Compound; System; Theory; Remark; Result
bare cubic TaN(100), distorted; "reaction Mo(cht)(CO)3 → MoC10H8O3* (in which its C bonds to the surface's N; Mo(cht)(CO)3 = tricarbonyl(cycloheptatriene)molybdenum), supercell area 1.54 nm², p_gas = 10 Pa"; transition-state theory on r2SCAN+rVV10; "this method missed its lab check on sticking probabilities; a structure isn't fully relaxed; its electronic state is in doubt; the adsorbed molecule has a nearly broken bond; the ideal slab's distortion is peculiar to this cell; with estimated vibrations"; "log10 of the frequency factor for reaction of the adsorbed molecule in s⁻¹ at 250 °C 13.4; log10(k/s⁻¹) from the adsorbed state at 250 °C -2.4"
Cu (100), bare; "MoCl5 adsorbed on a full inhibitor layer of butanethiol (bound by BuSH → C4H9S* + ½ H2; 5.9 per nm²), less one molecule per cell,, 1.01 nm² supercell"; r2SCAN+rVV10; "not checked against measurements; it binds more strongly between the inhibitors; the adsorbed precursor is ionized, so this holds only at about one per cell; the reference layer relaxed to a lower form"; non-dissociative adsorption energy (negative if bound) -1.96 eV
bare Mo(110); "reaction Mo(CO)6 → Mo(CO)5* + CO* at a full inhibitor layer of ethanethiol (bound by EtSH → C2H5S* + ½ H2; 5.9 per nm²), less one molecule per cell,, 1.54 nm² cell, gas at 10 Pa"; transition-state theory on rev-vdW-DF2//r2SCAN+rVV10; "not checked against measurements; from a constrained structure, not a true saddle; the inhibitors move aside, over an unknown barrier; the top may be a constrained point on the way into the layer; with estimated vibrations"; "log₁₀ of the net reaction rate per surface site (s⁻¹) at 150 °C, side reactions ignored -17.7; log₁₀ of the net reaction rate per surface site (s⁻¹) at 250 °C, side reactions ignored -14.9; log₁₀ of the net reaction rate per surface site (s⁻¹) at 350 °C, side reactions ignored -13.0"
Ru (0001), bare; "reaction Ru(tmm)(CO)3 → Ru(tmm)(CO)2* + CO* (Ru(tmm)(CO)3 = tricarbonyl(trimethylenemethane)ruthenium) at a full inhibitor layer of 1,2-ethanedithiol (bound by ethanedithiol → C2H5S2* + ½ H2; 3.2 per nm²), supercell area 1.57 nm², p_gas = 10 Pa"; transition-state theory on rev-vdW-DF2//r2SCAN+rVV10; "not checked against measurements; from a constrained structure, not a true saddle; the inhibitors move aside, over an unknown barrier; the product can fall back, so it assumes a further step that takes 1 s; the top may be a constrained point on the way into the layer; with estimated vibrations"; "log₁₀ of the net reaction rate per surface site (s⁻¹) at 150 °C, side reactions ignored -1.5; log₁₀ of the net reaction rate per surface site (s⁻¹) at 250 °C, side reactions ignored -3.9; log₁₀ of the net reaction rate per surface site (s⁻¹) at 350 °C, side reactions ignored -5.5"
a-Al₂O₃ (7.2 OH/nm²); "reaction O-H* + MoCl5 → O-MoCl4* + HCl at a full inhibitor layer of (dimethylamino)dimethyl(3,3,3-trifluoropropyl)silane (bound by SiMe2(C2H4CF3)(NMe2) + H* → SiC5H10F3* + C2H7N; 1.8 per nm²), supercell area 1.11 nm², p_gas = 10 Pa"; transition-state theory on r2SCAN+rVV10; "not checked against measurements; an unconfirmed saddle; one patch of a glass that a learned potential made; the slab has a lower form; with estimated vibrations"; "log₁₀ of the net reaction rate per surface site (s⁻¹) at 250 °C, side reactions ignored -4.8; log₁₀ of the net reaction rate per surface site (s⁻¹) at 400 °C, side reactions ignored -4.2; log₁₀ of the net reaction rate per surface site (s⁻¹) at 550 °C, side reactions ignored -3.8"
OH-terminated α-cristobalite SiO₂(101) (single silanols, 4.9 OH/nm²); reaction O-H* + Ru(tmm)(CO)3 → O-Ru(CO)3(tmm·H)* (Ru(tmm)(CO)3 = tricarbonyl(trimethylenemethane)ruthenium), supercell area 1.63 nm², p_gas = 10 Pa; transition-state theory on optB88-vdW//r2SCAN+rVV10; "r2SCAN+rVV10 missed its lab check on sticking probabilities; the saddle may be that of another motion"; "Arrhenius activation energy for reaction from the adsorbed state (250 °C) 1.01 eV; log10(k/s⁻¹) from the adsorbed state at 250 °C 1.9; log10 of the reverse rate constant in s⁻¹ at 250 °C 1.9; log10(r_fwd / s⁻¹) per site at 250 °C, reverse reaction neglected -5.0"
amorphous WO₃, OH coverage 4.1 nm⁻² (native WOx model); "reaction MoCl5 → MoCl4* + Cl* at a full inhibitor layer of trimethoxy(propyl)silane (bound by Si(nPr)(OMe)3 + H* → SiC5H13O2* + CH4O; 2.0 per nm²), 1.46 nm² supercell"; HSE06-D3(BJ)//r2SCAN+rVV10; "not checked against measurements; one patch of a glass that a learned potential made"; reaction energy from the separated reactants to the adsorbed products -1.04 eV
bare W(110); "reaction HfCl4 → HfCl3* + Cl* at a full inhibitor layer of 1-octanethiol (bound by OctSH → C8H17S* + ½ H2; 6.1 per nm²), less one molecule per cell,, 1.48 nm² cell, gas at 10 Pa"; transition-state theory on optB88-vdW//r2SCAN+rVV10; "not checked against measurements; from a constrained structure, not a true saddle; the inhibitors move aside, over an unknown barrier; the product can fall back, so it assumes a further step that takes 1 s; the top may be a constrained point on the way into the layer; with estimated vibrations"; "log₁₀ of the net reaction rate per surface site (s⁻¹) at 150 °C, side reactions ignored -13.4; log₁₀ of the net reaction rate per surface site (s⁻¹) at 250 °C, side reactions ignored -13.5; log₁₀ of the net reaction rate per surface site (s⁻¹) at 350 °C, side reactions ignored -13.6"
H-capped germanium (100)-(2×1) surface, one H on each atom of the dimers; reaction Mo(CO)6 → Mo(CO)5* + CO, 1.28 nm² supercell; r2SCAN+rVV10; this method missed its lab check on barriers; "activation barrier from the adsorbed state 1.36 eV; apparent activation energy relative to the separated reactants 0.91 eV"
m-HfO₂(1̄11) with surface hydroxyls present as bridging OH (2.3 nm⁻²) and terminal OH (2.3 nm⁻²); reaction MoOCl4 → MoOCl3* + Cl*, 1.31 nm² supercell; optB88-vdW//r2SCAN+rVV10; "r2SCAN+rVV10 missed its lab check on barriers; a higher saddle may lie on the way; a lower path may exist; includes a surface proton's move; other bonds change too; the adsorbed molecule has a nearly broken bond"; activation barrier from the adsorbed state 0.51 eV
amorphous MoO3 with 4.1 OH per nm² (a model of molybdenum's native oxide); "reaction O-H* + HfCl4 → O-HfCl3* + HCl at a full inhibitor layer of bis(dimethylamino)dimethylsilane (bound by SiMe2(NMe2)2 + H* → SiC4H12N* + C2H7N; 2.0 per nm²), less one molecule per cell,, 1.46 nm² cell"; r2SCAN+rVV10; "an unconfirmed saddle; one patch of a glass that a learned potential made"; "TS bond length of the reacting H–Cl pair 1.47 Å; TS bond length of the reacting Hf–O pair 2.23 Å; TS bond length of the reacting O–H pair 1.32 Å; TS bond length of the reacting Hf–Cl pair 2.79 Å"
H-terminated Si(110) (one H per top-layer Si atom); reaction Ru(tmm)(CO)3 → Ru(tmm)(CO)2* + CO (Ru(tmm)(CO)3 = tricarbonyl(trimethylenemethane)ruthenium), supercell area 1.25 nm², p_gas = 10 Pa; transition-state theory on r2SCAN+rVV10; this method missed its lab check on sticking probabilities; "log₁₀ of the net reaction rate per surface site (s⁻¹) at 150 °C, side reactions ignored -17.6; log₁₀ of the net reaction rate per surface site (s⁻¹) at 250 °C, side reactions ignored -14.2; log₁₀ of the net reaction rate per surface site (s⁻¹) at 350 °C, side reactions ignored -11.9; log₁₀ of the net reaction rate per surface site (s⁻¹) at 450 °C, side reactions ignored -10.1"